DFT results

1. the gas-phase ion-pair formation e⁻ + Si(NMe2)(OH) → Si(NMe2)⁺ + OH⁻ + e⁻: CCSD(T)//ωB97X-D3(BJ) (remark: not checked against measurements) minimum energy thermochemically required for the reaction at 0 K 9.76 eV
2. gas-phase reaction cyclo[C(CH2CH3)(SiH3)CHCHCHCH] → cyclo[CH(CH2CH3)CHCHCHCH] + SiH2: PBE0-D3(BJ) transition-state imaginary frequency, given as a positive number 997 1/cm, stretched Si-H bond length in the TS geometry (bond breaking) 1.526 Å, stretched Si-C bond length in the TS geometry (bond breaking) 2.478 Å, dTS(C-H), forming bond 1.545 Å
3. pristine Cu(111), reaction [C6H6N]* + Ru(EtCp)2 → EtCp* + [C6H6N]Ru(EtCp) (Ru(EtCp)2 = bis(ethylcyclopentadienyl)ruthenium) at a full inhibitor layer of aniline (bound by aniline → C6H6N* + ½ H2; 5.4 per nm²), supercell area of 1.48 nm²: rev-vdW-DF2//r2SCAN+rVV10 (remark: not checked against measurements; a surface atom is drawn up, over an unknown barrier; from a constrained structure, not a true saddle) ETS relative to the separated reactants 2.62 eV, barrier height measured from the adsorbed state 3.04 eV
4. rearranged OH-bearing amorphous InGaZnO4 surface at an adsorbed HCl coverage of 3.4 nm⁻², cell area 1.16 nm²: r2SCAN+rVV10 (remark: a rebuilt layer, which a real surface needn't reach; from a provisional projection; one patch of a glass that a learned potential made) bond-averaged Cl-Zn ICOHP for added Cl atoms with Zn coordination number 1 -1.86 eV, avg. Cl-Zn bond order from ICOBI, added Cl on 1 Zn 0.28